Computed values

C1 Ga2 S1 (R3m, No. 160), zinc substituting for gallium (Zn(Ga)) (3-fold site), 1 in 14 by PBEsol → calculated maximum gap around the Fermi energy 0.715 eV, calculated occupied-unoccupied gap 0.000 eV